{"formula": "Ca5Bi3F", "sg": "I4/mcm", "case": "at a temperature of 300 K", "xc": "r2SCAN+rVV10", "κ_ph [W/m·K]": 1.1, "κ_L (isotopically pure) [W/m·K]": 1.1, "lattice thermal conductivity including grain-boundary scattering (100 nm grains) [W/m·K]": 0.85, "thermal diffusivity due to phonons [mm²/s]": 0.78, "constant-volume volumetric heat capacity ρc_v [MJ/(m³ K)]": 1.38, "heat-capacity-weighted anharmonic linewidth (% of frequency)": 3.3}
{"formula": "ScTe2", "sg": "Immm", "xc": "PBEsol with spin–orbit coupling", "superconducting energy gap [meV]": 0.039, "London penetration depth λ_L [nm]": 64, "coherence length ξ [nm]": 2300, "electronic specific heat coefficient γ including electron-phonon enhancement [mJ/(K² mol of formula units)]": 3.5, "N_↑(E_F) + N_↓(E_F) [per eV per atom]": 0.35, "unscreened plasma frequency [eV]": 3.7}
{"formula": "BiGa3(BO3)4", "sg": "R32", "case": "hole transport", "xc": "HSE06 with spin–orbit coupling", "Seebeck coefficient (1e+18 cm⁻³ doping, 600 K) [μV/K]": 714, "Seebeck coefficient (1e+19 cm⁻³ doping, 600 K) [μV/K]": 516, "Seebeck coefficient (1e+20 cm⁻³ doping, 600 K) [μV/K]": 320, "Seebeck coefficient (1e+21 cm⁻³ doping, 600 K) [μV/K]": 138}
{"formula": "tellurium (Te)", "sg": "R-3", "xc": "r2SCAN with spin–orbit coupling", "remark": "The undoped crystal's own electrons and holes change the coefficient by 10 μV/K or more up to 10¹⁸ per cm³ at 600 K and up to 10²⁰ at 900 K, and the second set's often at heavier doping and lower temperature too. Those values hang on the gap, and on giving electrons and holes the same relaxation time. r2SCAN usually makes a gap too narrow. HSE06 gives these bands a gap of 0.77 eV", "electrical conductivity per relaxation time σ/τ of the undoped material at room temperature [×10¹⁸ per Ω m s]": 0.00017, "electrical conductivity per relaxation time σ/τ of the undoped material at 600 K [×10¹⁸ per Ω m s]": 0.13, "electrical conductivity per relaxation time σ/τ of the undoped material at 900 K [×10¹⁸ per Ω m s]": 1.5}